Relaxed structures from a DFT study of Pd on Ge's site at the 30° Shockley partial in Ge (Fd-3m)

They can include metastable forms and reference structures, such as a clean host or a free molecule. Learned potentials proposed many of the starting structures, and made any amorphous part.

The defect in the perfect supercell (Ge575Pd), relaxed in r2SCAN:
576
Lattice="20.8635 -19.6703 0 20.8635 19.6703 0 0 0 16.0607" pbc="T T T"
Ge 20.869 -17.204 0.005
Ge 23.186 -16.387 0
Ge 16.23 -13.928 0.005
Ge 18.548 -13.11 0.001
Ge 11.59 -10.654 0.004
Ge 13.909 -9.835 0.002
Ge 13.909 -7.376 0
Ge 9.271 -6.557 0.002
Ge 9.272 -4.098 0.001
Ge 37.126 -4.075 0.03
Ge 4.636 -3.278 0.005
Ge 4.637 -0.819 0.003
Ge 25.505 -0.822 -0.002
Ge 32.461 -0.789 0.03
Ge 39.421 -0.805 0.015
Ge 0.01 0.01 0.009
Ge 6.956 0.002 -0.001
Ge 27.824 -0.004 0.001
Ge 34.78 0.015 0.021
Ge 27.82 2.455 0.004
Ge 34.778 2.471 0.015
Ge 23.182 3.279 0
Ge 30.138 3.275 0.009
Ge 37.096 3.285 0.009
Ge 23.18 5.738 0.001
Ge 30.137 5.735 0.006
Ge 25.498 6.556 0.004
Ge 32.454 6.557 0.007
Ge 25.497 9.015 0.004
Ge 20.856 9.838 0.003
Ge 27.815 9.834 0.005
Ge 20.852 12.297 0.006
Ge 27.816 12.293 0.004
Ge 13.915 12.475 0.002
Ge 16.262 13.141 0.048
Ge 23.174 13.114 0.005
Ge 23.181 15.573 0.008
Ge 18.571 16.411 0.024
Ge 32.468 -3.242 0.053
Ge 19.708 -16.387 2.012
Ge 19.708 -13.929 2.009
Ge 26.663 -13.93 2
Ge 15.069 -13.11 2.012
Ge 22.026 -13.11 2.005
Ge 15.069 -10.652 2.009
Ge 22.026 -10.652 2.001
Ge 28.986 -10.65 1.99
Ge 10.43 -9.836 2.012
Ge 17.387 -9.833 2.006
Ge 24.346 -9.833 1.996
Ge 31.303 -9.823 1.983
Ge 10.43 -7.377 2.01
Ge 17.389 -7.375 2.003
Ge 24.365 -7.375 1.985
Ge 31.32 -7.364 1.968
Ge 12.748 -6.557 2.007
Ge 19.707 -6.555 2
Ge 26.695 -6.557 1.972
Ge 33.633 -6.53 2.048
Ge 5.796 -4.099 2.012
Ge 12.75 -4.098 2.006
Ge 19.708 -4.096 2.001
Ge 26.673 -4.1 1.999
Ge 8.114 -3.278 2.009
Ge 15.069 -3.278 2.003
Ge 22.027 -3.277 2.001
Ge 28.994 -3.288 1.998
Ge 35.938 -3.269 2.029
Ge 1.165 -0.815 2.016
Ge 8.115 -0.819 2.007
Ge 15.069 -0.819 2.002
Ge 22.025 -0.819 2.003
Ge 28.985 -0.826 2.007
Ge 35.938 -0.812 2.027
Ge 3.482 0.003 2.011
Ge 10.433 0.002 2.003
Ge 17.386 0.003 2.001
Ge 24.344 -0.001 2.005
Ge 31.294 0.014 2.034
Ge 38.255 0.008 2.021
Ge 3.481 2.462 2.008
Ge 10.433 2.462 2
Ge 17.385 2.463 1.999
Ge 24.342 2.458 2.008
Ge 31.295 2.47 2.024
Ge 38.254 2.465 2.017
Ge 5.798 3.281 2.004
Ge 12.75 3.286 1.996
Ge 19.703 3.282 2.004
Ge 26.66 3.277 2.011
Ge 33.614 3.285 2.021
Ge 12.749 5.748 1.99
Ge 19.701 5.741 2.003
Ge 26.658 5.736 2.012
Ge 33.614 5.742 2.016
Ge 8.117 6.562 1.996
Ge 15.057 6.592 1.981
Ge 22.02 6.558 2.009
Ge 28.976 6.555 2.014
Ge 22.018 9.017 2.01
Ge 28.976 9.014 2.012
Ge 15.047 9.069 1.963
Ge 17.38 9.848 2.006
Ge 24.337 9.835 2.012
Ge 17.412 12.303 2.045
Ge 24.337 12.294 2.013
Ge 19.723 13.122 2.029
Ge 26.656 13.113 2.012
Ge 19.718 15.579 2.028
Ge 22.033 16.397 2.02
Ge 33.614 -4.075 2.058
Ge 20.866 -17.209 4.019
Ge 23.183 -16.39 4.015
Ge 16.229 -13.93 4.02
Ge 23.184 -13.931 4.012
Ge 18.547 -13.111 4.016
Ge 25.502 -13.112 4.008
Ge 11.59 -10.654 4.02
Ge 18.547 -10.652 4.013
Ge 25.504 -10.653 4.004
Ge 13.909 -9.834 4.017
Ge 20.866 -9.833 4.008
Ge 27.822 -9.833 3.997
Ge 13.909 -7.376 4.014
Ge 20.872 -7.375 4.002
Ge 27.827 -7.375 3.993
Ge 9.269 -6.558 4.019
Ge 16.227 -6.556 4.011
Ge 23.194 -6.555 3.995
Ge 30.145 -6.554 3.978
Ge 9.272 -4.099 4.016
Ge 16.23 -4.098 4.01
Ge 23.188 -4.098 4.007
Ge 30.143 -4.097 4.015
Ge 37.095 -4.091 4.036
Ge 4.64 -3.278 4.022
Ge 11.591 -3.278 4.013
Ge 18.548 -3.277 4.009
Ge 25.508 -3.281 4.008
Ge 4.639 -0.819 4.019
Ge 11.591 -0.819 4.011
Ge 18.547 -0.819 4.008
Ge 25.504 -0.822 4.012
Ge 32.456 -0.808 4.039
Ge 39.412 -0.816 4.027
Ge 0.003 0.003 4.023
Ge 6.956 0.001 4.015
Ge 13.909 0.002 4.008
Ge 20.866 0.002 4.011
Ge 27.823 -0.005 4.015
Ge 34.775 0.006 4.032
Ge 6.956 2.46 4.011
Ge 13.908 2.462 4.004
Ge 20.864 2.461 4.012
Ge 27.82 2.455 4.019
Ge 34.775 2.463 4.027
Ge 9.274 3.281 4.008
Ge 16.222 3.29 3.999
Ge 23.183 3.279 4.016
Ge 30.134 3.283 4.03
Ge 37.092 3.283 4.024
Ge 9.274 5.739 4.004
Ge 23.18 5.738 4.017
Ge 30.135 5.74 4.025
Ge 16.22 5.756 3.993
Ge 11.591 6.562 3.999
Ge 18.542 6.561 4.011
Ge 25.498 6.556 4.02
Ge 32.454 6.559 4.023
Ge 11.591 9.021 3.993
Ge 18.539 9.019 4.014
Ge 25.497 9.015 4.02
Ge 13.908 9.845 3.998
Ge 20.859 9.838 4.018
Ge 27.816 9.832 4.022
Ge 13.92 12.3 4.039
Ge 20.874 12.295 4.034
Ge 27.813 12.292 4.022
Ge 16.234 13.121 4.04
Ge 23.189 13.115 4.028
Ge 23.187 15.573 4.027
Ge 18.55 16.396 4.032
Ge 32.455 -3.262 4.057
Ge 19.704 -16.391 6.027
Ge 19.704 -13.933 6.023
Ge 26.659 -13.934 6.015
Ge 15.068 -13.112 6.027
Ge 22.022 -13.113 6.019
Ge 15.068 -10.654 6.024
Ge 22.023 -10.655 6.016
Ge 28.976 -10.655 6.006
Ge 10.431 -9.836 6.028
Ge 17.387 -9.834 6.02
Ge 24.34 -9.835 6.011
Ge 10.431 -7.377 6.026
Ge 17.389 -7.375 6.016
Ge 24.34 -7.377 6.007
Ge 31.294 -7.378 5.989
Ge 12.75 -6.557 6.022
Ge 19.708 -6.554 6.012
Ge 26.656 -6.557 5.999
Ge 33.607 -6.552 6.024
Ge 5.795 -4.1 6.029
Ge 12.751 -4.098 6.02
Ge 19.709 -4.096 6.016
Ge 26.662 -4.099 6.018
Ge 8.114 -3.28 6.025
Ge 15.069 -3.278 6.017
Ge 22.028 -3.278 6.017
Ge 28.98 -3.28 6.022
Ge 35.933 -3.277 6.044
Ge 1.16 -0.82 6.03
Ge 8.114 -0.821 6.022
Ge 15.069 -0.82 6.015
Ge 22.026 -0.819 6.019
Ge 28.98 -0.821 6.026
Ge 35.932 -0.819 6.039
Ge 3.478 0 6.026
Ge 10.432 -0.001 6.019
Ge 17.386 0.003 6.012
Ge 24.345 -0.002 6.022
Ge 31.295 0.004 6.045
Ge 38.25 0.001 6.035
Ge 3.478 2.458 6.023
Ge 10.431 2.457 6.015
Ge 17.385 2.463 6.008
Ge 24.342 2.457 6.024
Ge 31.296 2.461 6.038
Ge 38.25 2.459 6.031
Ge 5.795 3.278 6.019
Ge 12.749 3.278 6.013
Ge 19.703 3.281 6.019
Ge 26.661 3.275 6.027
Ge 33.614 3.28 6.035
Ge 12.748 5.736 6.007
Ge 19.701 5.74 6.021
Ge 26.658 5.734 6.028
Ge 33.614 5.738 6.03
Ge 8.113 6.557 6.011
Ge 15.066 6.555 6.01
Ge 22.02 6.558 6.024
Ge 28.977 6.553 6.034
Ge 15.067 9.011 6.003
Ge 22.017 9.017 6.027
Ge 28.976 9.013 6.031
Ge 10.431 9.834 6.002
Ge 17.382 9.837 6.024
Ge 24.337 9.835 6.029
Ge 17.389 12.296 6.044
Ge 24.336 12.293 6.038
Ge 19.705 13.115 6.037
Ge 26.656 13.112 6.033
Ge 19.704 15.574 6.039
Ge 22.022 16.392 6.033
Ge 33.614 -4.096 6.056
Ge 20.862 -17.214 8.034
Ge 23.18 -16.394 8.03
Ge 16.227 -13.934 8.034
Ge 23.179 -13.936 8.026
Ge 18.544 -13.114 8.031
Ge 25.497 -13.116 8.022
Ge 11.591 -10.655 8.035
Ge 18.544 -10.655 8.028
Ge 25.496 -10.658 8.018
Ge 13.909 -9.835 8.032
Ge 20.862 -9.835 8.023
Ge 27.813 -9.839 8.013
Ge 13.911 -7.376 8.029
Ge 20.86 -7.376 8.02
Ge 27.806 -7.381 8.005
Ge 9.272 -6.558 8.034
Ge 16.23 -6.555 8.026
Ge 23.177 -6.556 8.014
Ge 30.12 -6.562 7.987
Ge 9.273 -4.1 8.032
Ge 16.229 -4.097 8.026
Ge 23.186 -4.098 8.025
Ge 30.137 -4.104 8.03
Ge 4.633 -3.281 8.037
Ge 11.591 -3.281 8.028
Ge 18.547 -3.275 8.024
Ge 25.507 -3.28 8.029
Ge 4.635 -0.823 8.033
Ge 11.591 -0.823 8.026
Ge 18.546 -0.815 8.024
Ge 25.504 -0.822 8.031
Ge 39.407 -0.822 8.042
Ge 6.953 -0.003 8.03
Ge 13.91 -0.004 8.023
Ge 20.865 0.001 8.026
Ge 27.823 -0.005 8.036
Ge 34.773 -0.004 8.048
Ge 6.953 2.455 8.026
Ge 13.909 2.453 8.018
Ge 20.863 2.46 8.028
Ge 27.82 2.454 8.037
Ge 34.773 2.455 8.042
Ge 9.271 3.274 8.022
Ge 16.228 3.271 8.019
Ge 23.181 3.278 8.031
Ge 30.14 3.268 8.05
Ge 37.09 3.277 8.038
Ge 9.27 5.732 8.018
Ge 16.228 5.727 8.014
Ge 23.179 5.737 8.033
Ge 30.139 5.73 8.043
Ge 11.588 6.551 8.014
Ge 18.541 6.559 8.03
Ge 25.498 6.555 8.035
Ge 32.455 6.556 8.038
Ge 11.584 9.009 8.01
Ge 18.539 9.019 8.033
Ge 25.497 9.014 8.036
Ge 13.903 9.826 8.008
Ge 20.857 9.836 8.036
Ge 27.815 9.834 8.037
Ge 13.905 12.281 8.009
Ge 27.818 12.293 8.038
Ge 16.216 13.111 8.049
Ge 23.167 13.113 8.047
Ge 23.177 15.57 8.041
Ge 18.54 16.389 8.046
Ge 20.861 19.668 8.037
Ge 37.085 -4.1 8.053
Ge 32.455 -3.286 8.066
Ge 32.456 -0.827 8.051
Ge 20.842 12.293 8.054
Ge 19.702 -16.394 10.042
Ge 19.703 -13.936 10.038
Ge 26.654 -13.939 10.029
Ge 15.068 -13.115 10.042
Ge 22.02 -13.116 10.034
Ge 15.068 -10.655 10.04
Ge 22.018 -10.657 10.03
Ge 28.971 -10.663 10.018
Ge 10.431 -9.836 10.042
Ge 17.386 -9.835 10.036
Ge 24.335 -9.838 10.025
Ge 10.433 -7.377 10.041
Ge 17.388 -7.376 10.035
Ge 24.33 -7.379 10.02
Ge 31.272 -7.383 9.986
Ge 12.751 -6.557 10.038
Ge 19.706 -6.555 10.031
Ge 26.644 -6.56 10.011
Ge 33.591 -6.581 9.998
Ge 5.794 -4.1 10.043
Ge 12.751 -4.098 10.036
Ge 19.707 -4.095 10.032
Ge 26.668 -4.102 10.037
Ge 8.112 -3.281 10.039
Ge 15.069 -3.278 10.034
Ge 22.026 -3.278 10.033
Ge 28.992 -3.289 10.047
Ge 1.155 -0.824 10.045
Ge 8.112 -0.824 10.037
Ge 15.069 -0.819 10.033
Ge 22.025 -0.819 10.035
Ge 28.984 -0.83 10.045
Ge 3.473 -0.004 10.041
Ge 10.431 -0.005 10.033
Ge 17.386 0.002 10.034
Ge 24.344 -0.001 10.038
Ge 38.246 -0.004 10.05
Ge 3.474 2.454 10.037
Ge 10.43 2.452 10.029
Ge 17.385 2.462 10.033
Ge 24.341 2.458 10.039
Ge 38.248 2.455 10.045
Ge 5.792 3.273 10.033
Ge 12.749 3.267 10.025
Ge 19.703 3.28 10.036
Ge 26.66 3.276 10.043
Ge 33.615 3.274 10.049
Ge 12.747 5.722 10.018
Ge 19.701 5.739 10.038
Ge 26.658 5.735 10.043
Ge 33.613 5.735 10.046
Ge 8.108 6.549 10.025
Ge 15.065 6.537 10.019
Ge 22.019 6.558 10.04
Ge 28.976 6.555 10.046
Ge 15.066 8.99 10.004
Ge 22.017 9.016 10.044
Ge 28.976 9.014 10.044
Ge 10.424 9.826 10.016
Ge 17.371 9.836 10.042
Ge 24.336 9.834 10.044
Ge 24.335 12.292 10.048
Ge 26.654 13.112 10.044
Ge 22.015 16.387 10.049
Ge 33.609 -4.123 10.076
Ge 35.923 -3.289 10.063
Ge 35.93 -0.829 10.055
Ge 31.308 -0.031 10.072
Ge 31.303 2.439 10.06
Ge 17.326 12.295 10.084
Ge 19.665 13.111 10.066
Ge 19.693 15.568 10.056
Ge 20.86 -17.217 12.049
Ge 23.178 -16.397 12.045
Ge 16.227 -13.935 12.05
Ge 23.177 -13.939 12.041
Ge 18.545 -13.114 12.046
Ge 25.495 -13.121 12.037
Ge 11.591 -10.655 12.05
Ge 18.545 -10.655 12.043
Ge 25.49 -10.664 12.031
Ge 13.909 -9.835 12.047
Ge 20.864 -9.834 12.04
Ge 27.806 -9.847 12.024
Ge 13.91 -7.376 12.046
Ge 20.867 -7.375 12.039
Ge 27.79 -7.392 12.014
Ge 9.271 -6.557 12.048
Ge 16.229 -6.556 12.043
Ge 23.187 -6.556 12.036
Ge 30.104 -6.58 11.99
Ge 9.273 -4.099 12.047
Ge 16.229 -4.097 12.042
Ge 23.187 -4.098 12.04
Ge 11.591 -3.279 12.044
Ge 18.547 -3.277 12.041
Ge 25.506 -3.281 12.043
Ge 4.633 -0.824 12.048
Ge 11.591 -0.82 12.042
Ge 18.547 -0.818 12.041
Ge 25.505 -0.822 12.045
Ge 6.951 -0.006 12.044
Ge 13.909 0 12.04
Ge 20.865 0.001 12.042
Ge 6.949 2.451 12.041
Ge 13.908 2.459 12.038
Ge 20.863 2.46 12.044
Ge 9.267 3.266 12.036
Ge 16.224 3.284 12.041
Ge 23.181 3.279 12.046
Ge 9.263 5.72 12.031
Ge 16.22 5.745 12.041
Ge 23.179 5.737 12.048
Ge 11.581 6.526 12.022
Ge 18.539 6.561 12.044
Ge 25.498 6.556 12.05
Ge 11.579 8.974 12.016
Ge 13.892 9.794 12.002
Ge 13.735 12.231 12.045
Ge 30.159 -4.122 12.053
Ge 37.065 -4.113 12.079
Ge 32.503 -3.37 12.144
Ge 4.633 -3.281 12.05
Ge 32.473 -0.876 12.087
Ge 39.401 -0.828 12.058
Ge 27.824 -0.005 12.05
Ge 34.775 -0.009 12.065
Ge 27.82 2.454 12.05
Ge 34.772 2.454 12.057
Ge 30.138 3.274 12.056
Ge 37.091 3.275 12.053
Ge 30.137 5.735 12.053
Ge 32.455 6.556 12.052
Ge 18.533 9.02 12.05
Ge 25.497 9.014 12.051
Ge 20.853 9.837 12.05
Ge 27.816 9.834 12.051
Ge 20.849 12.295 12.058
Ge 27.816 12.293 12.051
Ge 16.095 13.096 12.101
Ge 23.171 13.113 12.053
Ge 23.178 15.57 12.054
Ge 18.527 16.38 12.064
Ge 20.858 19.664 12.052
Ge 31.379 -7.428 13.889
Ge 26.652 -13.943 14.044
Ge 22.025 -13.111 14.05
Ge 22.025 -10.653 14.047
Ge 28.957 -10.676 14.029
Ge 24.344 -9.835 14.042
Ge 17.389 -7.376 14.05
Ge 24.349 -7.377 14.044
Ge 19.707 -6.555 14.047
Ge 26.672 -6.559 14.037
Ge 19.708 -4.097 14.048
Ge 26.672 -4.1 14.048
Ge 15.069 -3.278 14.049
Ge 22.026 -3.278 14.048
Ge 15.069 -0.819 14.048
Ge 22.025 -0.819 14.05
Ge 10.431 -0.001 14.05
Ge 17.386 0.003 14.049
Ge 10.431 2.458 14.046
Ge 17.384 2.463 14.048
Ge 5.792 3.271 14.049
Ge 12.749 3.279 14.045
Ge 12.746 5.739 14.039
Ge 8.106 6.54 14.038
Ge 15.057 6.577 14.047
Ge 15.045 9.043 14.04
Ge 10.412 9.802 14.01
Ge 19.71 -16.386 14.057
Ge 19.708 -13.928 14.054
Ge 15.069 -13.113 14.057
Ge 15.069 -10.654 14.055
Ge 10.431 -9.836 14.057
Ge 17.387 -9.834 14.052
Ge 10.431 -7.377 14.055
Ge 12.75 -6.557 14.053
Pd 33.617 -6.56 14.056
Ge 5.795 -4.099 14.057
Ge 12.751 -4.098 14.051
Ge 8.113 -3.279 14.054
Ge 28.994 -3.289 14.053
Ge 35.956 -3.249 14.097
Ge 1.157 -0.821 14.06
Ge 8.113 -0.821 14.052
Ge 28.985 -0.829 14.057
Ge 35.945 -0.793 14.077
Ge 3.475 -0.003 14.056
Ge 24.344 -0.001 14.052
Ge 31.303 -0.009 14.069
Ge 38.263 0.013 14.068
Ge 3.474 2.454 14.053
Ge 24.342 2.458 14.054
Ge 31.3 2.454 14.062
Ge 38.257 2.469 14.062
Ge 19.703 3.282 14.051
Ge 26.66 3.276 14.057
Ge 33.616 3.278 14.064
Ge 19.7 5.741 14.052
Ge 26.658 5.735 14.057
Ge 33.614 5.738 14.06
Ge 22.019 6.559 14.055
Ge 28.977 6.555 14.059
Ge 22.017 9.017 14.056
Ge 28.976 9.014 14.058
Ge 17.369 9.846 14.054
Ge 24.336 9.835 14.057
Ge 17.351 12.305 14.068
Ge 24.335 12.293 14.059
Ge 19.68 13.116 14.061
Ge 26.655 13.113 14.058
Ge 19.701 15.573 14.067
Ge 22.02 16.391 14.061
Ge 33.689 -4.159 14.21
Ge 25.506 -10.65 16.049
Ge 27.829 -9.833 16.041
Ge 27.881 -7.374 16.017
Ge 23.188 -6.555 16.05
Ge 30.243 -6.571 15.961
Ge 9.277 5.746 16.048
Ge 16.22 5.748 16.049
Ge 11.595 6.577 16.042
Ge 11.597 9.045 16.027
Ge 13.883 9.962 16.008
Ge 23.186 -13.928 16.057
Ge 25.505 -13.11 16.053
Ge 18.548 -10.652 16.059
Ge 20.866 -9.833 16.055
Ge 20.869 -7.375 16.054
Ge 16.228 -6.556 16.058
Ge 16.229 -4.097 16.057
Ge 23.189 -4.097 16.055
Ge 30.168 -4.11 16.052
Ge 11.591 -3.278 16.059
Ge 18.547 -3.277 16.056
Ge 25.509 -3.281 16.055
Ge 11.591 -0.819 16.057
Ge 18.546 -0.818 16.055
Ge 13.909 0.001 16.055
Ge 20.865 0.002 16.057
Ge 6.957 2.461 16.057
Ge 13.908 2.46 16.052
Ge 20.863 2.46 16.058
Ge 9.276 3.284 16.053
Ge 16.224 3.286 16.053
Ge 18.54 6.564 16.058
Ge 18.536 9.024 16.058
